Computed values

Crystal & Symmetry & Case & Method & Remark & Result \\
\hline
W & Im-3m & titanium replacing tungsten at the pure edge (1/2)⟨111⟩ dislocation, Burgers vector 1/2⟨111⟩, line along ⟨112⟩, glide plane (110), one defect per 7.7 Å of line & r²SCAN on PBEsol geometries & this method missed its lab check & defect–dislocation binding energy, positive for attraction 0.35 eV \\
Ge & Fd-3m & substitutional Bi on the Ge site at the 30° Shockley partial dislocation, Burgers vector 1/6⟨112⟩, line along ⟨110⟩, glide plane (111), core structure: glide set, with its core atoms paired along the line, one defect per 16.1 Å of line & HSE06 on r²SCAN geometries & the same calculation in r2SCAN missed its lab check in Si; an electronic state is unsure & defect–dislocation interaction energy, attraction counted as positive, Fermi energy 0.11 eV above the valence band edge 0.26 eV; defect–dislocation interaction energy, attraction counted as positive, Fermi energy 0.61 eV above the valence band edge 0.39 eV \\
Mo & Im-3m & Nb on Mo's site at the 1/2⟨111⟩ 71° mixed dislocation, Burgers vector 1/2⟨111⟩, line along ⟨111⟩, glide plane (110), one defect per 8.1 Å of line & RPBE on PBEsol geometries & the same calculation in r2SCAN missed its lab check in other metals & defect–dislocation binding energy, positive for attraction 0.24 eV \\
Si & Fd-3m & V on Si's site at the 90° Shockley partial, Burgers vector 1/6⟨112⟩, line along ⟨110⟩, glide plane (111), core structure: glide set, with the double-period reconstruction, one defect per 15.4 Å of line & r²SCAN & this method missed its lab check & binding energy to the dislocation in charge state -1 (positive = attractive) 0.93 eV; binding energy to the dislocation in charge state 0 (positive = attractive) 1.04 eV \\
GaN & P63mc & N vacancy at the threading screw (c-type) dislocation, Burgers vector [0001], line along [0001], lowest core structure found, one defect per 10.4 Å of line & dielectric-dependent r²SCAN hybrid on r²SCAN geometries & the same calculation in r2SCAN missed its lab check in Si & binding energy to the dislocation in charge state +1 (positive = attractive) 3.22 eV \\
SiC & P6_3mc & copper on the silicon sublattice at the Si core of a basal 30° Shockley partial, 4H polytype, Burgers vector 1/3⟨1-100⟩, line along ⟨11-20⟩, glide plane (0001), core structure: glide set, with its core atoms paired along the line, one defect per 12.3 Å of line & HSE06 on r²SCAN geometries & the same calculation in r2SCAN missed its lab check in Si & defect–dislocation interaction energy at EF = Eg/2 above the VBM, attraction counted as positive, charge 0 at the core and -1 in bulk 2.36 eV; binding energy to the dislocation in charge state +1 (positive = attractive) 3.41 eV; binding energy to the dislocation in charge state 0 (positive = attractive) 2.69 eV; binding energy to the dislocation in charge state -1 (positive = attractive) 2.22 eV; binding energy to the dislocation in charge state -2 (positive = attractive) 1.17 eV \\
Cu & Fm-3m & Mo on Cu's site at the 1/2⟨110⟩ edge dislocation, Burgers vector 1/2⟨110⟩, line along ⟨112⟩, glide plane (111), one defect per 8.7 Å of line & r²SCAN on PBEsol geometries & this method missed its lab check & defect–dislocation binding energy, positive for attraction 0.18 eV \\
Rh & Fm-3m & Mg_Rh at the 60° 1/2⟨110⟩ dislocation, Burgers vector 1/2⟨110⟩, line along ⟨110⟩, glide plane (111), one defect per 8.0 Å of line & GGA-PBEsol & the same calculation in r2SCAN missed its lab check in other metals & defect–dislocation binding energy, positive for attraction 0.52 eV \\
GaAs & F-43m & As vacancy at the As-core 90° Shockley partial, Burgers vector 1/6⟨112⟩, line along ⟨110⟩, glide plane (111), core structure: glide set, with the double-period reconstruction, one defect per 16.0 Å of line & HSE06 on r²SCAN geometries & the same calculation in r2SCAN missed its lab check in Si; includes the potential of a charged line, which depends on the cell; a neighbour fills the vacancy at the core or in the bulk & defect–dislocation interaction energy at EF = Eg/2 above the VBM, attraction counted as positive, charge -1 at the core and +1 in bulk 2.35 eV; binding energy to the dislocation in charge state -1 (positive = attractive) 2.58 eV; binding energy to the dislocation in charge state -3 (positive = attractive) 3.16 eV \\